[HISS] ScPd₅Zn₄(110) surface [P4/mmm, no. 123], 9.0 Å thin film: work function = 4.37 eV
[PBEsol] Pt₅NiGeSi₂(100) surface [I-4m2, no. 119], 7.8 Å thin film: work function = 5.05 eV
[r2SCAN] IrNi₅(010) surface [Cm, no. 8], 5.1 Å thin film: work function = 4.37 eV
[r2SCAN+SOC] NbWSnS6, P substituting for S (next to 2 Nb and 1 W) in a sheet, 1 in 30: work function = 5.90 eV
[rev-vdW-DF2] Ba₃Au₂Ge₄, (001) slab, roughly 9 angstroms thick, using the ordered phase's crystallographic axes, outermost barium atoms replaced by lanthanum: work function = 4.07 eV
[PBEsol] RuIr₂NiAl₄(110) surface [P4mm, no. 99], 4.2 Å thin film: work function = 4.92 eV
[optB88-vdW] Mg₂Ir₃Sb, (10-10) slab, roughly 8 angstroms thick, using the ordered phase's crystallographic axes, outermost magnesium atoms replaced by cadmium: work function = 4.82 eV
[HSE06] Zr₂VSe₆, neutral antisite vanadium on the zirconium sublattice in a sheet, supercell size: 36 atoms (remark: doubtful: the cells may be in different spin or electronic states, so their differences needn't come from the stated change): work function = 6.24 eV